Calculated properties

[DFT-r2SCAN] LaGa2Si2 (P-3m1), (11-20) surface, 12.8 Å film: surface energy = 0.91 J/m²
[r2SCAN+rVV10] Ni2SeTe2 (P-1), (001) surface, 5.0 Å film (remark: doubtful: it includes the strain energy of another functional's geometry): surface energy = 0.42 J/m²
[DFT-r2SCAN] Fe2CoNi (R3m), (11-20) surface, 4.9 Å film (remark: doubtful: the cells may differ in a second way, such as a distortion that only some of them made, so their differences needn't come from the stated change): surface energy = 2.34 J/m²
[DFT-r2SCAN] monoclinic Zr6N5 (C2/m), (110)-oriented surface, t_film = 9.3 Å: surface energy = 2.33 J/m²
[HISS] rhombohedral Al2CoFe4 (R-3m), (0001)-oriented surface, t_film = 5.8 Å (remark: doubtful: it includes the strain energy of another functional's geometry): surface energy = 2.24 J/m²
[DFT-HSE06] tetragonal CoRu3Sc4 (I4/mmm), (100)-oriented surface, t_film = 6.7 Å (remark: doubtful: it includes the strain energy of another functional's geometry): surface energy = 1.73 J/m²
[DFT-r2SCAN] rhombohedral AlAgAu4Mg2 (R-3m), (11-20)-oriented surface, t_film = 6.8 Å: surface energy = 0.93 J/m²
[DFT-HSE06] monoclinic PdK2F4 (C2/m), (110)-oriented surface, t_film = 5.0 Å: surface energy = 0.30 J/m²
[PET-MAD-S 1.6 (machine-learned potential)] rhombohedral Cu6Ag (R-3), (11-20)-oriented surface, t_film = 10.2 Å: surface energy = 1.64 J/m²
[DFT-PBEsol] tetragonal BiSn4Te5 (I4/m), (110)-oriented surface, t_film = 7.0 Å: surface energy = 0.31 J/m²
[PET-OMAD-S (machine-learned potential)] hexagonal SnTi2 (P63/mmc), (10-10)-oriented surface, t_film = 12.2 Å: surface energy = 1.78 J/m²
[DFT-PBEsol] tetragonal ZnLiRbO2 (I-4m2), (100)-oriented surface, t_film = 7.0 Å: surface energy = 0.68 J/m²
[DFT (LDA)] tetragonal NbCs2SeCl5 (I4mm), (100)-oriented surface, t_film = 3.6 Å (remark: doubtful: it includes the strain energy of another functional's geometry): surface energy = 0.15 J/m²
[DFT-HSE06] trigonal ordered Sr0.25Ca0.75Cu (P3m1), (11-20)-oriented surface, t_film = 8.3 Å (remark: doubtful: it includes the strain energy of another functional's geometry): surface energy = 0.68 J/m²
[MEAM (force field)] Pt5Cu (C2/m), (100) surface, 5.8 Å film: surface energy = 2.17 J/m²
[PET-MAD-S 1.6 (machine-learned potential)] monoclinic BaCs2I4 (C2/m), (010)-oriented surface, t_film = 10.1 Å: surface energy = 0.22 J/m²
[DFT-PBEsol] tetragonal ordered Ta0.5Nb0.5Mo (P4/mmm), (110)-oriented surface, t_film = 4.5 Å: surface energy = 2.95 J/m²
[r2SCAN+rVV10] tetragonal Pd4RhY5 (P4/mmm), (101)-oriented surface, t_film = 6.8 Å: surface energy = 1.65 J/m²
[HISS] bowieite (Rh2S3), (010)-oriented surface, t_film = 11.9 Å (remark: doubtful: it includes the strain energy of another functional's geometry): surface energy = 1.43 J/m²
[DFT-PBEsol] rhombohedral Rh (R-3m), (0001)-oriented surface, t_film = 6.5 Å: surface energy = 2.31 J/m²
[HISS] monoclinic Sb3Te2Se2 (C2/m), (010)-oriented surface, t_film = 10.7 Å (remark: doubtful: it includes the strain energy of another functional's geometry): surface energy = 0.23 J/m²
[PET-OMAD-S (machine-learned potential)] rhombohedral Zr2B (R3m), (11-20)-oriented surface, t_film = 6.3 Å (remark: doubtful: the cells may differ in a second way, such as a distortion that only some of them made, so their differences needn't come from the stated change): surface energy = 2.06 J/m²
[WC] tetragonal Ga2Co (I4/mmm), (100)-oriented surface, t_film = 7.9 Å (remark: doubtful: it includes the strain energy of another functional's geometry): surface energy = 1.55 J/m²
[DFT-r2SCAN] hexagonal Al3Ga2PdMg3 (P-62m), (10-10)-oriented surface, t_film = 17.8 Å: surface energy = 1.06 J/m²
[optB88-vdW] triclinic IrTe2 (P-1), (001) surface, 8.5 Å film (remark: doubtful: it includes the strain energy of another functional's geometry): surface energy = 0.72 J/m²
[vdW-DF-cx] BaZn2Al (R3m), (11-20) surface, 8.7 Å film: surface energy = 1.04 J/m²
[DFT-r2SCAN] cubic SnCr4S8 (F-43m), (001)-oriented surface, t_film = 15.0 Å: surface energy = 0.35 J/m²
[DFT-HSE06] tetragonal ScY4Se4 (I4/m), (110)-oriented surface, t_film = 18.5 Å (remark: doubtful: it includes the strain energy of another functional's geometry): surface energy = 0.75 J/m²
[HISS+SOC] orthorhombic GaPtSc (Pnma), (010)-oriented surface, t_film = 8.7 Å (remark: doubtful: it includes the strain energy of another functional's geometry): surface energy = 1.82 J/m²
[r2SCAN+rVV10] orthorhombic Ni2CaP4 (Fddd), (100)-oriented surface, t_film = 5.1 Å (remark: doubtful: it includes the strain energy of another functional's geometry): surface energy = 1.02 J/m²
[DFT-PBEsol] tetragonal Rh5FeMg4 (P4/mmm), (101)-oriented surface, t_film = 12.0 Å: surface energy = 2.08 J/m²
[DFT-PBEsol] hexagonal AlFe3Y2 (P63/mmc), (10-10)-oriented surface, t_film = 13.4 Å: surface energy = 1.57 J/m²